radium tantalum oxide RaTaO3 (space group Pm-3m) by r2SCAN → calculated density 10.68 g/cc, energy relative to competing phases 59 meV/atom, cohesive energy of the solid 6.62 eV per atom, density of states at the Fermi level 0.24 per eV per atom